r2SCAN meta-GGA run on cubic antiperovskite Sr3PN finished: heat of formation = -0.98 eV per atom
r2SCAN+rVV10 run on Hf1 Se6 Zr3 (space group C2/m, monoclinic) finished: heat of formation = -1.56 eV per atom
r2SCAN+rVV10 run on As1 Sb1 Se3 (space group Pnma, orthorhombic) finished: heat of formation = -0.20 eV per atom
r2SCAN meta-GGA run on Hf5MnRu4 (space group P4/mmm) finished: heat of formation = -0.71 eV per atom
r2SCAN meta-GGA run on C2 Ta1 Ti1 (space group R-3m, rhombohedral) finished: heat of formation = -0.89 eV per atom
r2SCAN meta-GGA run on Ti2MnB2 (space group P4/mbm) finished: heat of formation = -0.75 eV per atom
r2SCAN+rVV10 run on diaspore (aluminium oxide hydroxide) finished: heat of formation = -2.55 eV per atom [observed: formation enthalpy = -1000 kJ/mol, or -2.591 eV/atom (α, orthorhombic, 298.15 K)]
r2SCAN meta-GGA run on Ba1 Ca1 Co1 N2 (space group P4/nmm, tetragonal) finished: heat of formation = -0.63 eV per atom